Calculated properties

According to r2SCAN on HSE06 geometries, an interstitial tantalum atom in 4H-SiC (#186) (4H polytype, charge +2, spin 1/2, about Cs symmetry) has a net unpaired spin on all carbon atoms combined of 0.41 electrons, a net unpaired spin on all silicon atoms combined of 0.22 electrons and a net unpaired spin on all tantalum atoms combined of 0.37 electrons.